SG4 predicts that a neutral Se vacancy defect (site 3 of 4) in In3GaSe4 (#160) (supercell size: 32 atoms, reference: pure elements) (remark: doubtful: it includes the strain energy of another functional's geometry) has a formation enthalpy of 2.51 eV.